With AM05, we obtain for A15 Mo₃Al a density of electronic states g(E) within roughly 0.2 eV on either side of the Fermi level of 0.427 states/eV per atom.